We ran GW (G₀W₀@PBE) on MgHgTe2 (space group R3m) and found that its theoretical band gap is 0.8 eV.
When GeSiCSn (space group Cm) (+1.5% biaxial strain in the (100) plane) is calculated with r2SCAN, the theoretical band gap is 0.0 eV.
When trigonal Al5BN6 (space group #156) (P = 7.5 GPa) is calculated with PBEsol, the theoretical band gap is 4.4 eV.
When monoclinic Ti4CoNi3Si4 (space group #6) ((001) in-plane biaxial strain of +1%) is calculated with PBE, the theoretical band gap is 0.0 eV.